Calculated properties

1. 4H-SiC (P6$_3$mc), substitutional titanium impurity at the silicon site next to the carbon self-interstitial (Ti$_{\mathrm{Si}}$–C$_{\mathrm{i}}$), 4H polytype, charge -1, spin 1/2, on the quasi-cubic site of Si, about Cs symmetry, nucleus: Si with 4 C at 1.84 to 1.91 Å, 4.39 Å from the atom with the most spin, mean of 2 alike: DD-PBE0 on HSE06 geometries (remark: the isotropic part lacks core polarization) isotropic ²⁹Si hyperfine coupling a -15.9 MHz, axial ²⁹Si hyperfine coupling b (A∥ = a + 2b) -1.10 MHz
2. beta-Si$_3$N$_4$, substitutional hafnium impurity at the silicon site next to antisite silicon on the nitrogen sublattice (Hf$_{\mathrm{Si}}$–Si$_{\mathrm{N}}$), charge 0, spin 1/2, on the N site with 3 Si at a mean 1.74 Å, about C1 symmetry, nucleus: Si with 3 N at 1.74 to 1.76 Å and 1 Si at 2.35 Å, 2.35 Å from the atom with the most spin: r²SCAN on HSE06 geometries (remark: the isotropic part lacks core polarization) isotropic ²⁹Si hyperfine coupling a 17.8 MHz, axial ²⁹Si hyperfine coupling b (A∥ = a + 2b) 1.53 MHz
3. Si, substitutional silver (Ag$_{\mathrm{Si}}$), charge +1, spin 1, about Cs symmetry, nucleus: Si with 4 Si at 2.35 to 2.38 Å, 6.75 Å from the atom with the most spin, mean of 2 alike: r²SCAN on HSE06 geometries (remark: the ground state is unsure; the isotropic part lacks core polarization) isotropic ²⁹Si hyperfine coupling a -7.33 MHz, axial ²⁹Si hyperfine coupling b (A∥ = a + 2b) -1.59 MHz
4. HfZrO4 (Pc), Si on Hf's site next to Si on Hf's site, polar orthorhombic phase, Hf and Zr in alternate (001) planes, charge +1, spin 1/2, about C1 symmetry, nucleus: Si with 5 O at 1.68 to 1.81 Å, part of the defect, 1.81 Å from the atom with the most spin: PBEsol on HSE06 geometries (remark: a lower, rearranged state exists; the isotropic part lacks core polarization) isotropic ²⁹Si hyperfine coupling a 26.4 MHz, axial ²⁹Si hyperfine coupling b (A∥ = a + 2b) -0.38 MHz
5. HfSiO4 (I41/amd), Al on Si's site next to Al on Si's site, charge -1, spin 1/2, about Cs symmetry, nucleus: Si with 4 O at 1.62 to 1.63 Å, 3.95 Å from the atom with the most spin: HSE06 (remark: this charge is never the stable one; the isotropic part lacks core polarization) isotropic ²⁹Si hyperfine coupling a 1.12 MHz, axial ²⁹Si hyperfine coupling b (A∥ = a + 2b) -0.21 MHz
6. sinoite (Si$_2$N$_2$O), antisite nitrogen on the oxygen sublattice next to antisite nitrogen on the oxygen sublattice (N$_{\mathrm{O}}$–N$_{\mathrm{O}}$), charge +1, spin 1/2, about Cs symmetry, nucleus: Si with 1 O at 1.62 Å and 3 N at 1.72 to 1.75 Å, 5.59 Å from the atom with the most spin, mean of 2 alike: r²SCAN on HSE06 geometries (remark: the isotropic part lacks core polarization) isotropic ²⁹Si hyperfine coupling a -1.94 MHz, axial ²⁹Si hyperfine coupling b (A∥ = a + 2b) -0.22 MHz
7. alpha-quartz SiO2 (P3221), Al on Si's site next to Ga on Si's site, charge -1, spin 1/2, about C1 symmetry, nucleus: Si with 4 O at 1.58 to 1.63 Å, 3.67 Å from the atom with the most spin: DD-PBE0 on HSE06 geometries (remark: the isotropic part lacks core polarization) isotropic ²⁹Si hyperfine coupling a 0.77 MHz, axial ²⁹Si hyperfine coupling b (A∥ = a + 2b) -0.29 MHz
8. zinc blende SiGe (F$\bar{4}$3m), substitutional mercury impurity at the silicon site (Hg$_{\mathrm{Si}}$), an ordered alloy, charge -1, spin 1/2, about Cs symmetry, nucleus: Si with 4 Ge at 2.38 to 2.41 Å, 6.2 Å from the atom with the most spin: HSE06 (remark: sensitive to the k-mesh; the isotropic part lacks core polarization) isotropic ²⁹Si hyperfine coupling a -10.3 MHz, axial ²⁹Si hyperfine coupling b (A∥ = a + 2b) -3.15 MHz
9. monoclinic ZrO$_2$, substitutional silicon impurity at the zirconium site next to the oxygen self-interstitial (Si$_{\mathrm{Zr}}$–O$_{\mathrm{i}}$), charge -1, spin 1/2, about C1 symmetry, nucleus: Si with 4 O at 1.63 to 1.65 Å, part of the defect, 1.63 Å from the atom with the most spin: r²SCAN on HSE06 geometries (remark: this charge is never the stable one; the isotropic part lacks core polarization) isotropic ²⁹Si hyperfine coupling a 9.06 MHz, axial ²⁹Si hyperfine coupling b (A∥ = a + 2b) -2.22 MHz
10. diamond (C), substitutional sulfur next to substitutional silicon (S$_{\mathrm{C}}$–Si$_{\mathrm{C}}$), charge -1, spin 1/2, about Cs symmetry, nucleus: Si with 3 C at 1.72 to 1.73 Å and 1 S at 1.93 Å, part of the defect, 2.73 Å from the atom with the most spin: DD-PBE0 on HSE06 geometries (remark: the isotropic part lacks core polarization) isotropic ²⁹Si hyperfine coupling a -33.1 MHz, axial ²⁹Si hyperfine coupling b (A∥ = a + 2b) -1.14 MHz